| crystal | system | theory | length of the forming H–H bond [Å] | Mayer bond order of the forming H-H bond |
|---|---|---|---|---|
| transition state for the gas-phase protolysis reaction GeH₃NH₂ + NH₃ → GeH₂(NH₂)₂ + H₂ | on the singlet potential energy surface | ωB97X-D3(BJ) | 1.20 | 0.47 |